Crystal  Case  Theory  Remark  Result
amorphous In-Ga-O with In:Ga = 1:2  O atom (bonded to 1 In and 2 Ga; 2.99 Å from the defect) at an O vacancy holding one H (charge -1; as H on metal; the missing O was bonded to 1 In and 2 Ga; nearest metals Ga at 1.5 Å, In at 1.6 Å, Ga at 2.3 Å, Ga at 3.3 Å and In at 3.4 Å)  DFT-r2SCAN  such values missed their lab check; a learned potential made the glass; metals trap two of the electrons, and in HSE06 such forms are almost never as stable as charge +1  ¹⁷O quadrupolar coupling constant C_Q -4.45 MHz; asymmetry ηQ of the quadrupole coupling tensor 0.65
amorphous phase of In-Ga-Zn-O with 1:1:4 cation stoichiometry  O atom (bonded to 1 In and 3 Zn at 1.96 to 2.09 Å), pristine structure from quench run 6  r²SCAN with semicore states  such values missed their lab check; a learned potential made the glass  ¹⁷O quadrupolar coupling constant C_Q -2.84 MHz
amorphous phase of In-Ga-Zn-O with 2:3:1 cation stoichiometry  O atom (bonded to 1 In and 2 Ga; 3.60 Å from the defect) at interstitial H (charge +1; as a hydroxyl; nearest metals Ga at 2.4 Å, Ga at 2.5 Å, In at 2.7 Å, Ga at 2.9 Å and Ga at 3.0 Å)  LAK on r²SCAN geometries  such values missed their lab check; a learned potential made the glass  ¹⁷O quadrupolar coupling constant C_Q 4.25 MHz
amorphous phase of In-Ga-Zn-O with 2:1:2 cation stoichiometry  O atom (bonded to 1 In, 1 Ga and 2 Zn; 3.05 Å from the defect) at interstitial H (charge -1; as H on metal; nearest metals Zn at 1.6 Å, In at 2.1 Å, In at 2.6 Å, In at 3.0 Å and In at 3.4 Å)  LAK on r²SCAN geometries  such values missed their lab check; a learned potential made the glass; usually not the lowest form at this charge  ¹⁷O quadrupolar coupling constant C_Q 1.96 MHz
amorphous phase of In-Ga-Zn-O with 1:1:2 cation stoichiometry  O atom (bonded to 2 Ga and 1 Zn; 3.51 Å from the defect) at an O vacancy (charge +2; the missing O was bonded to 1 Ga and 2 Zn; nearest metals Zn at 2.4 Å, Zn at 2.5 Å, Ga at 3.0 Å, Zn at 3.1 Å and Ga at 3.3 Å)  HSE06 on r²SCAN geometries  such values missed their lab check; a learned potential made the glass  ¹⁷O quadrupolar coupling constant C_Q 4.37 MHz
amorphous In-Zn-O with In:Zn = 1:3  O atom (bonded to 4 Zn; 3.86 Å from the defect) at an O vacancy holding two H (charge +2; as one H on metal and a hydroxyl; the missing O was bonded to 3 In and 1 Zn; nearest metals Zn at 1.7 Å, In at 2.0 Å, In at 2.6 Å, In at 3.0 Å and In at 3.6 Å)  DFT-r2SCAN  such values missed their lab check; a learned potential made the glass  ¹⁷O quadrupolar coupling constant C_Q -2.55 MHz; asymmetry ηQ of the quadrupole coupling tensor 0.44
amorphous In-Ga-O with In:Ga = 2:1  O atom (bonded to 3 In; 3.99 Å from the defect) at interstitial H (charge -1; as a hydroxyl; nearest metals Ga at 2.4 Å, In at 2.7 Å, In at 2.8 Å, Ga at 2.8 Å and In at 3.0 Å)  LAK on r²SCAN geometries  such values missed their lab check; a learned potential made the glass; it may ionize in a larger cell; metals trap two of the electrons, and in HSE06 such forms are almost never as stable as charge +1  ¹⁷O quadrupolar coupling constant C_Q -3.23 MHz
amorphous Ga-Zn-O with Ga:Zn = 5:1  O atom (bonded to 2 Ga and 2 Zn at 1.90 to 2.10 Å), pristine structure from quench run 8  r²SCAN with semicore states  such values missed their lab check; a learned potential made the glass  ¹⁷O quadrupolar coupling constant C_Q 2.17 MHz
amorphous In-Zn oxide (In:Zn = 1:2)  O atom (bonded to 1 In and 3 Zn; 3.09 Å from the defect) at an O vacancy holding one H (charge -1; as H on metal; the missing O was bonded to 4 Zn; nearest metals Zn at 1.6 Å, Zn at 1.6 Å, Zn at 1.8 Å, Zn at 2.1 Å and Zn at 3.3 Å)  HSE06 on r²SCAN geometries  such values missed their lab check; a learned potential made the glass; it may ionize in a larger cell; metals trap two of the electrons, and in HSE06 such forms are almost never as stable as charge +1  ¹⁷O quadrupolar coupling constant C_Q 3.73 MHz
amorphous phase of In-Ga-Zn-O with 5:1:6 cation stoichiometry  O atom (bonded to 3 In and 1 Zn; 3.50 Å from the defect) at an O vacancy with one H 2.0 Å away (charge -1; as H on metal; the missing O was bonded to 1 In, 1 Ga and 1 Zn; the metals nearest to the vacant site are Zn at 1.6 Å, Ga at 1.7 Å, In at 2.3 Å, Zn at 3.4 Å and In at 3.4 Å)  LAK on r²SCAN geometries  such values missed their lab check; a learned potential made the glass; it may ionize in a larger cell; metals trap two of the electrons, and in HSE06 such forms are almost never as stable as charge +1  ¹⁷O quadrupolar coupling constant C_Q -2.67 MHz
Ga2O3 (amorphous)  O atom (bonded to 3 Ga; 2.44 Å from the defect) at interstitial H (charge -1; as H on metal; nearest metals Ga at 1.6 Å, Ga at 1.9 Å, Ga at 2.9 Å, Ga at 3.0 Å and Ga at 3.4 Å)  HSE06 on r²SCAN geometries  such values missed their lab check; a learned potential made the glass; usually not the lowest form at this charge; includes a lasting rearrangement of the glass  ¹⁷O quadrupolar coupling constant C_Q 6.48 MHz
amorphous Ga-Zn oxide (Ga:Zn = 1:2)  O atom (bonded to 2 Ga and 1 Zn; 3.06 Å from the defect) at interstitial H (charge -1; as H on metal; nearest metals Zn at 1.6 Å, Zn at 1.7 Å, Zn at 2.9 Å, Zn at 3.1 Å and Ga at 3.2 Å)  HSE06 on r²SCAN geometries  such values missed their lab check; a learned potential made the glass; usually not the lowest form at this charge  ¹⁷O quadrupolar coupling constant C_Q 4.19 MHz
amorphous Ga-Zn oxide (Ga:Zn = 2:1)  O atom (neighbours Ga at 1.85 Å (which has 3 O), Ga at 1.92 Å (5 O), Ga at 1.99 Å (5 O); 3.5 Å from the defect) at an O vacancy holding one H (charge -1; as H on metal; the missing O was bonded to 2 Ga and 2 Zn; nearest metals Ga at 1.8 Å, Zn at 2.1 Å, Zn at 2.1 Å, Ga at 2.4 Å and Ga at 3.3 Å)  DFT-r2SCAN  such values missed their lab check; a learned potential made the glass; metals trap two of the electrons; includes a lasting rearrangement of the glass  ¹⁷O quadrupolar coupling constant C_Q 3.48 MHz; asymmetry ηQ of the quadrupole coupling tensor 0.61
amorphous In-Ga-Zn oxide (In:Ga:Zn = 2:1:3)  O atom (bonded to 1 In, 2 Ga and 1 Zn at 1.89 to 2.32 Å), defect-free, quenched sample 3  LAK on r²SCAN geometries  such values missed their lab check; a learned potential made the glass  ¹⁷O quadrupolar coupling constant C_Q -1.73 MHz
low-density a-InGaZnO4 (ρ = 5.24 g/cm³)  O atom (bonded to 3 In; 3.30 Å from the defect) at an O vacancy with one H 2.5 Å away (charge -1; as H on metal; the missing O was bonded to 1 In and 2 Zn; the metals nearest to the vacant site are Zn at 1.2 Å, In at 1.9 Å, Zn at 2.8 Å, Ga at 3.1 Å and Ga at 3.4 Å)  HSE06 on r²SCAN geometries  such values missed their lab check; a learned potential made the glass; metals trap two of the electrons, and in HSE06 such forms are almost never as stable as charge +1  ¹⁷O quadrupolar coupling constant C_Q 5.35 MHz
amorphous In-Zn-O with In:Zn = 5:1  O atom (bonded to 4 In; 2.61 Å from the defect) at an O vacancy holding one H (charge -1; as H on metal; the missing O was bonded to 3 In; nearest metals In at 1.7 Å, In at 1.9 Å, In at 2.3 Å, Zn at 3.0 Å and In at 3.8 Å)  HSE06 on r²SCAN geometries  such values missed their lab check; a learned potential made the glass; it may ionize in a larger cell; metals trap two of the electrons, and in HSE06 such forms are almost never as stable as charge +1  ¹⁷O quadrupolar coupling constant C_Q 2.43 MHz